Simulation summary

AlAu2Ca (Cmcm) by mBEEF => density of states within about 0.4 eV of the Fermi level 0.352 states/eV per atom
RhNb8 (I4/mmm) by PET-MAD-S 1.6 (machine-learned potential) => volume 17.6 Å³ per atom
zinc telluride (ZnTe) (R-3m), ultrathin sheet, layer number N = 1 by rSCAN => electron affinity 4.05 eV [expt.: ZnTe (F-43m): electron affinity 3.5 eV (300 K)]
GaIn2TeSe2 (Cm) by PET-OMat-S+D3(BJ) (machine-learned potential) => formation energy -0.42 eV per atom
Fe2CoGe (F-43m), Mo substituting for Ge, 1 in 8 by DFT (PBEsol) => substitution energy 1.09 eV
Al3PdY3Si2 (P-62m), (10-10)-oriented surface, thickness t = 5.9 Å by HSE06 hybrid DFT => computed band gap 0.00 eV
PdRhCa2 (Fm-3m) by r2SCAN meta-GGA => density of states within about 0.4 eV of the Fermi level 0.393 states/eV per atom
AlFe2Mo (Fm-3m), (110)-oriented surface, thickness t = 10.2 Å by DFT (PBEsol) (remark: not the ground state) => surface energy 2.52 J/m²
Cu3SbS4 (Pmn21), Na substituting for Sb, 1 in 4 by DFT (PBEsol) => density of states within about 0.4 eV of the Fermi level 0.506 states/eV per atom
scheelite-type zirconium orthosilicate, point defect C(O), 1 out of 16 by r2SCAN meta-GGA => net spin moment of the cell 2 μB, largest spin moment on one atom 0.936 μB
SnAlZn2Ba (I4mm), (100)-oriented surface, thickness t = 11.5 Å by r²SCAN+D3(BJ)+SOC => density of states within about 0.2 eV of the Fermi level 0.322 states/eV per atom
LaIrZn (Imma) by r2SCAN meta-GGA => bulk modulus 117 GPa
NiPtSr6 (P-31c), point defect Pd(Pt), 1 out of 4 by HSE06 hybrid DFT => substitution energy 0.60 eV
Nb10LiGa7 (Cm), far pair by r2SCAN meta-GGA => shortest distance between the two Li atoms 5.058 Å
EuPtSi (P213), neutral Eu-on-Pt antisite, 24-atom cell, from the pure elements by DFT (PBEsol) => formation energy 3.69 eV
ordered InP0.375Sb0.625 (P4mm), point defect S(P) (site 1 of 3), 1 out of 6 by mBEEF => density of states within about 0.4 eV of the Fermi level 0.373 states/eV per atom